First-principles data

Within harmonic transition-state theory on optB88-vdW//rev-vdW-DF2, the reaction of adsorbed Zn(C₂H₅)₂ with adsorbed MoF₆ to form adsorbed Zn(C₂H₅)₂F and MoF₅ on Mo(110) (remark: the same calculation in rev-vdW-DF2 missed its lab check on barriers; an adsorbed state has a lower form, perhaps behind a barrier; the path may rise further; only an estimate, as no saddle converged; further bonds break past the saddle) is found to have a log10 of the forward rate constant in s⁻¹ (200 °C, per site at unit coverages) of 11.5, a log10 of the forward rate constant in s⁻¹ (300 °C, per site at unit coverages) of 11.7 and a log10 of the forward rate constant in s⁻¹ (400 °C, per site at unit coverages) of 11.8. the reaction RuCl2(CO)3* + H* → RuCl(CO)3* + HCl* on Ru(0001) was studied in harmonic transition-state theory on r2SCAN+rVV10//rev-vdW-DF2 (remark: the same calculation in rev-vdW-DF2 missed its lab check on barriers; only an estimate, as no saddle converged), where its log10 of the forward rate constant in s⁻¹ (200 °C, per site at unit coverages) equals -7.4, its log10 of the forward rate constant in s⁻¹ (300 °C, per site at unit coverages) equals -3.8, its log10 of the forward rate constant in s⁻¹ (400 °C, per site at unit coverages) equals -1.3 and its log10 of the backward rate constant in s⁻¹ (300 °C, per site at unit coverages) equals 6.3.